Calculated properties

[HSE06 on r2SCAN geometries] non-crystalline Ga-Zn oxide of metal composition Ga:Zn = 1:5, O atom (bonded to 4 Zn at 1.95 to 2.06 Å) (the lower in coupling of 2 such), defect-free, quenched sample 6 (remark: such values missed their lab check; a learned potential made the glass): ¹⁷O C_Q = -1.77 MHz
[PBEsol on r2SCAN geometries] Al1 Os1 [Pm-3m], ruthenium diffusion via vacancies, on Al's site, paired with a vacancy of Al, rich limits set by the pure elements or spontaneous vacancies, ignoring other compounds (remark: the same calculation in r2SCAN missed its lab check; an upper bound; diffusion in real samples may be far faster): E_a for diffusion, equilibrium c_v, Os-rich = 5.99 eV, E_a for diffusion, equilibrium c_v, Al-rich = 6.70 eV
[r2SCAN on PBEsol geometries] Ni1 Si1 [Pnma], randomly placed Rh atoms on Ni sites, 12.0 per 100 lattice sites, or 24% of the Ni sites (remark: a cell changed shape, which a film might not allow): rough proportion of the projected density of states (PDOS) at the Fermi energy due to nickel = 63 %, rough proportion of the projected density of states (PDOS) at the Fermi energy due to silicon = 18 %, rough proportion of the projected density of states (PDOS) at the Fermi energy due to rhodium = 19 %
[DD-RSH-CAM] ordered In0.25Al0.75As [P-43m], substitutional lithium on the indium site, an ordered alloy (remark: not converged with the cell's size; may be too deep): trap level E_t − E_v (-/0) = 0.33 eV, trap depth E_c − E_t (-/0) = 1.93 eV, trap level E_t − E_v (2-/-) = 0.64 eV, trap depth E_c − E_t (2-/-) = 1.62 eV
[r2SCAN on PBEsol geometries] Nb [Im-3m], Fe on Nb's site at the 1/2⟨111⟩ edge dislocation, Burgers vector 1/2⟨111⟩, line along ⟨112⟩, glide plane (110), one defect per 8.0 Å of line (remark: this method missed its lab check in other metals): binding energy to the dislocation (positive = attractive) = 0.54 eV
[DFT-HSE06] beta-Ga2O3, defect pair of substitutional lithium on the gallium site and substitutional zinc on the gallium site, in its lowest form at each charge (remark: not checked against measurements): relaxation volume (charge state -1, electron reservoir at the VBM) = 7.4 Å^3, relaxation volume of the defect with charge -1, electron chemical potential at the CBM = 0.0 Å^3, biaxial strain coefficient of the formation energy ((001) plane, tensile strain positive) in charge state -1, Fermi energy at the valence-band maximum = -196 meV/%, strain sensitivity of the charged-state formation energy at the VBM, q = -1, uniaxial tensile stress along [100], signed per unit tensile strain = -118 meV/%
[rev-vdW-DF2] adsorbed Al(CH3) on Al/Cu-terminated η2-CuAl(001), axes b < c < a, 1.23 nm² cell (remark: not checked against measurements): mean formation energy per adsorbate at 0.8 per nm², against Al(s), CH4(g) and H2(g) = 0.30 eV, mean formation energy per adsorbate at 5.7 per nm², against Al(s), CH4(g) and H2(g) = 0.00 eV, mean formation energy per adsorbate at 8.1 per nm², against Al(s), CH4(g) and H2(g) = 0.02 eV, mean formation energy per adsorbate at 8.9 per nm², against Al(s), CH4(g) and H2(g) = 0.20 eV, mean formation energy per adsorbate at 9.7 per nm², against Al(s), CH4(g) and H2(g) = 0.35 eV, mean formation energy per adsorbate at 10.6 per nm², against Al(s), CH4(g) and H2(g) = 0.49 eV
[DFT-HSE06] monoclinic ZrO2 [P21/c], Au on Zr's site, net spin 1 μB at charge 0 and 0 μB at charge -1 (remark: one charge is never the lowest (negative U); such values missed their lab check): effective phonon energy at charge 0, 0/-1 configuration coordinate = 34 meV, Franck–Condon relaxation energy in charge state -1 after a vertical transition from charge state 0 = 1.48 eV, Huang-Rhys parameter for charge state -1, from the relaxed geometry of charge state 0 = 36, effective phonon energy at charge -1, 0/-1 configuration coordinate = 37 meV, emission bandwidth at 0 K for electron capture by a center of charge 0 = 0.62 eV
[binary-encounter-Bethe (BEB) theory on G0W0 levels//ωB97X-D3(BJ)] gaseous GeF4(PH3), name: tetrafluoro(phosphine)germanium (remark: not checked against measurements): total electron impact ionisation cross-section at 100 eV = 11.4 Å², total electron impact ionisation cross-section at 200 eV = 9.94 Å², total electron impact ionisation cross-section at 500 eV = 6.31 Å², total electron impact ionisation cross-section at 1000 eV = 3.95 Å²
[LAK on r2SCAN geometries] amorphous In-Ga-Zn oxide (In:Ga:Zn = 1:2:1), Zn atom (bonded to 3 O; to 4 O without the defect; 1.91 Å from the defect) at an O vacancy (charge 0; the missing O was bonded to 1 In, 1 Ga and 1 Zn; nearest metals Ga at 1.7 Å, In at 1.8 Å, Zn at 1.9 Å, Ga at 3.7 Å and In at 4.0 Å) (remark: such values missed their lab check; a learned potential made the glass): electric quadrupole interaction constant C_Q(⁶⁷Zn) = -36.6 MHz
[DFT-HSE06] amorphous InGaZnO4 with an amorphous Al2O3 overlayer, Zn atom (bonded to 1 H at 1.79 Å and 3 O at 1.90 to 2.04 Å; bonded to the added H; 1.7 Å into the amorphous InGaZnO4 from the interface) at an O vacancy with added 2 H (charge +2; 1.7 Å into the amorphous InGaZnO4 from the interface) in a stack (remark: one small model of the interface): ground-state intrinsic atomic orbital (IAO) charge on the zinc atom = 1.51 e
[DFT-HSE06] zinc blende GaP, defect pair of substitutional cadmium on the gallium site and substitutional magnesium on the gallium site, in its lowest form at each charge (remark: a doubtful electronic state; not checked against measurements): (0/-1) charge transition level above the VBM at -1.5% hydrostatic volume change = 0.025 eV, (0/-1) charge transition level above the VBM at +1.5% hydrostatic volume change = 0.019 eV, defect level (0/-1) above E_v with -2% biaxial strain in the (001) plane, in the energetically preferred orientation = 0.015 eV, defect level E(0/-1) − E_v in the most stable orientation, uniaxially stressed along [110] to -1% strain = 0.014 eV, defect level E(0/-1) − E_v in the most stable orientation, uniaxially stressed along [110] to +1% strain = 0.008 eV
[r2SCAN+rVV10//rev-vdW-DF2] SiHCl2 on the Si-terminated (10-12) surface of TaSi2 precovered with 7.9 Br/nm², 1.53 nm² cell (remark: the same calculation in rev-vdW-DF2 missed its lab check on clean surfaces; the surface itself rearranges; the layer rearranges into a higher form than its reference, and a lower one may exist; the layer has a lower arrangement that the search missed; may include a further rebuilding of the surface): ΔE_f (vs. HCl(g), SiH4(g), H2(g)) = -1.22 eV
[DFT-PBEsol] α-cristobalite SiO2(101) with 4.9 single silanols per nm², band of the bend of OH bonded to Si (mixed with the Si-O stretch of OH bonded to Si; 2 modes per cell) at the reacting site after the step O-H* + SiH3(NiPr2) → O-SiH3* + HNiPr2, 1.6 nm² cell (remark: not checked against measurements; another conformer than in r2SCAN+rVV10; the product may have lower forms; rough, from few k-points): integrated IR absorption intensity per cell, summed over both in-plane polarisations = 230 km/mol
[DFT-r2SCAN] monoclinic HfO2, defect pair of substitutional carbon on the oxygen site and substitutional indium on the hafnium site, in its lowest form at each charge (remark: not checked against measurements): defect relaxation volume for q = 0 = 8.1 Å^3
[DFT-PBEsol] single C atom adsorbed on Al(110) (remark: the same calculation in r2SCAN+rVV10 missed its lab check on barriers): adatom migration barrier for hopping in the most favorable direction = 0.565 eV, E_d (hopping, second easiest direction) = 0.729 eV
[BEEF-vdW on rescaled rev-vdW-DF2 geometries] Zr substituting for one N atom 4.3 Å below the (100) surface of TiN, Zr relaxes off the site (remark: the same calculation in rev-vdW-DF2 missed its lab check on pure metals): E_subst(Zr_N) relative to Zr(s) and NH3(g) − 3/2 H2 = 10.63 eV
[rev-vdW-DF2] Rh(100) with adsorbed C6H6 (remark: this method missed its lab check on binding energies): harmonic-oscillator adsorption free energy at 10 Pa, 200 °C = -1.68 eV, harmonic-oscillator adsorption free energy at 10 Pa, 300 °C = -1.42 eV, harmonic-oscillator adsorption free energy at 10 Pa, 400 °C = -1.17 eV
[PBE0-D3(BJ)/SMD//B3LYP-D4] Ga–O cleavage of [Ga(OH)3-OSi(OH)3]⁻(aq) by HF2⁻(aq) (Ga silicate cluster model), 3 further explicit waters, etchant at 1 mol/L, a path on which the metal first binds the new group (remark: this method missed its lab check; continuum solvation is poor at so high a charge; the metal has fewer neighbors than in many solids, so may react far more easily than its film; the metal may hold too few waters; ωB97M-V's barriers on metals are below measured ones; forms with a further bridge, which can be much lower, were left out): Gibbs free energy barrier at 25 °C (largest rise from the reactants or any preceding minimum) = 39.9 kJ/mol, log10 k (Eyring, per bond, k in s⁻¹, 25 °C, 1 M etchant) = 5.8
[r2SCAN+rVV10] hydrogen-passivated Si(100)-2×1 surface with one hydrogen atom on each dimer atom, etch step (*Si)2SiI2 → the surface without it + SiI2(g) (SiI2 leaving; once the site has reacted with 1 HI), 1.18 nm² cell: ZPE correction to the reaction energy, separated products = -0.08 eV
[DFT-HSE06] an O vacancy with added H near the interface of amorphous ZrO2 on amorphous Al2O3, 1.9 Å into the amorphous Al2O3 from interface 1 (remark: one site in one model; a metastable level; the passivant doesn't stay bonded at the defect; this method missed its lab check): (+2/+1) charge transition level above the VBM of amorphous ZrO2 = 1.81 eV
[rev-vdW-DF2//r2SCAN+rVV10] 3C-SiC(001)-2×1 with the rest of the surface covered by H, reaction GeH4(g) → GeH3* + H* (dissociative adsorption) at the two atoms of one dimer (bare Si and bare Si), 1.52 nm² cell (remark: r2SCAN+rVV10 missed its lab check on barriers): activation energy from the adsorbed state = 0.19 eV, TS energy vs. separated reactants = -0.26 eV, reverse barrier = 2.66 eV, maximum uphill energy along the reaction pathway, from any state to any later one = 0.19 eV
[rev-vdW-DF2] Al(CH3CH(CH2)CH3)3Cl* on Al-terminated NiAl(100): minimum adsorbate–surface C–Al distance = 2.49 angstrom, minimum adsorbate–surface Cl–Al distance = 2.32 angstrom, maximum Al-C bond length within the adsorbate = 2.07 angstrom, max. C-C bond length (adsorbate) = 1.54 angstrom, adsorbate Al–Cl bond length = 2.40 angstrom
[DFT-r2SCAN] 1L-SnS (SnS-type), at +4% strain along the zigzag axis with the other axis held, in a form that is relaxed from a start with the two planes slid opposite ways, and the metals close together between the chalcogens, on the polar form's lattice (remark: not checked against measurements): total energy with respect to the polar structure = 307.22 meV per 4-atom cell